Simulation summary

Task: estimate the ωB97X-D3(BJ) result for gaseous Y(allyl)3⁻ (doublet, anion of: tris(allyl)yttrium).
Answer: Y Hirshfeld charge 0.44 e, least positive Hirshfeld charge on one allyl ligand -0.53 e, most positive Hirshfeld charge on one allyl ligand -0.43 e, Hirshfeld spin population on the Y atom 0.40, lowest Hirshfeld spin population on one allyl ligand 0.10 and highest Hirshfeld spin population on one allyl ligand 0.29

Task: estimate the ωB97X-D3(BJ) result for gaseous YCl2(NMe2) (name: dichloro(dimethylamido)yttrium).
Answer: Y Hirshfeld charge 0.86 e, per-atom Cl Hirshfeld charge -0.33 e and dimethylamido ligand charge (Hirshfeld) -0.21 e